Simulation summary

Formula  Space group  System  Theory  Specific surface energy [J/m2]
Rb3BAs2(110)  No. 15  slab thickness = 13.0 Å  HSE06  0.20